Compound	Symmetry	Case	Functional	Remark	Net moment [μB per atom]	expt.
KRbMnF5	#47	-	CAM-B3LYP	-	0.50	-
MgMn4Se2Te3	#119	collinear AFM, moments changing sign from one (100) plane to the next	PBEsol	-	0.00	-
MnIrZn4	#12	uniaxial [100] strain of +1%	r2SCAN	-	0.00	-
Y3Fe2Au	P4/mmm	on the lattice of Y3Ru2Au	HSEsol	-	0.88	-
LaMnAl6	P4/mmm	on the lattice of SrMnAl6	r2SCAN	-	0.37	-
Fe5Pt4Mn	Pmmm	-	r2SCAN	-	2.03	-
MnAl2	#123	-	LDA	-	0.38	-
TaMnAl2	#123	at the lattice parameters of VMnAl2	HSEsol	-	0.81	-
Ni2In-type MnFeGe	#194	-	LDA	-	1.17	-
MnAu2Al	Pmmm	on the lattice of MnAu2Ga	HISS	-	0.00	unstrained MnAu2Al (Fm-3m): saturation moment per atom = 0.775 μB
Ni7Mg	#225	ε_biax = +1% in the (001) plane	WC	doubtful	0.40	-
Mn2CoPb	#216	-	SOGGA	-	1.77	-
CoCu	R-3m	at 10 GPa	LAK	-	0.90	-
stannite-type CuMn2InSe4	#121	-	PBEsol+U	-	0.00	-
Fe7Ru	#225	-	HSE12s	-	3.08	-
Y2Mn3CoGa4	P-4m2	-	PBEsol	not the ground state	0.74	-
VSSe	Cm	-	r2SCAN+D3(BJ)	-	0.33	-
KVF2Cl2	P4/mmm	-	HSE06	-	0.33	-
rhombohedral BiFeO3	R3c	+1% biaxial strain in the (11-20) plane	HSE06	-	0.00	BiFeO3 (perovskite): saturation moment per atom = 0.01 μB (in a saturating field, 5 K, weak ferromagnetism of canted antiferromagnet, epitaxial film, SQUID magnetometry)
MnSeO4	#63	ε_biax = -1.5% in the (001) plane	revTPSS	-	0.83	-
CaCr2S4	#10	uud state	PBEsol	-	0.29	-
CaMnCl4	#10	-	r2SCAN+rVV10+SOC	-	0.83	-
Co3Cu	#187	-	rSCAN	-	1.31	-
MnIr5Al4	P4/mmm	-	PBEsol	-	0.43	-
TlNiAlF6	P312	-	DD-RSH-CAM	-	0.22	-
orthorhombic MnCoSi	Pnma	+3% biaxial strain in the (001) plane, other dimensions held	optB88-vdW	-	1.15	-
CuAgBiF8	Cm	-0.75% uniaxial strain along [100]	r2SCAN	-	0.09	-
CrGa	Pm-3m	+1.6% uniaxial strain along [111]	MS0	-	0.00	-
Mg3Dy	#225	-	PBEsol	not the ground state	1.17	-
GdLaO3	#194	-	PBEsol	-	1.40	-
TlUF6	#148	-	PBEsol+SOC	-	0.10	-
PuGe2	#15	-	PBEsol	-	0.00	-